1. C18H12F4MnN2O6 (P-1): r²SCAN+rVV10 unsigned quadrupole coupling constant (QCC) of Mn 11.7 MHz, highest-frequency Mn NQR line 3.20 MHz
2. hexagonal BaMg3Ag (P63/mmc): r2SCAN absorption cross section per particle volume (C_abs/V) for a small sphere immersed in water, 400 to 700 nm 25 μm²/μm³, absorption cross section per particle volume (C_abs/V) for a small sphere immersed in water, 700 to 1350 nm 6.1 μm²/μm³